First-principles data

SnTa₂O₆ (space group C2/c) was studied in r2SCAN with the gap of HSE06, with independent particles, where its optical constant k of the film at 532 nm equals 0.00 and its n_film(532 nm) equals 2.44.
ZrTiNb₂O₆N₂ (space group P1̄) was studied in r2SCAN with the gap of HSE06, with independent particles, where its optical constant k of the film at 532 nm equals 0.00 and its n_film(532 nm) equals 2.78.
Ba2La2MgTi3O12 (space group R-3m) was studied in r2SCAN with the gap of HSE06, with independent particles, where its optical constant k of the film at 532 nm equals 0.00 and its n_film(532 nm) equals 2.29.
PbHfTiSnO₆ (space group R3m) was studied in r2SCAN with the gap of HSE06, with independent particles, where its optical constant k of the film at 532 nm equals 0.00 and its n_film(532 nm) equals 2.51.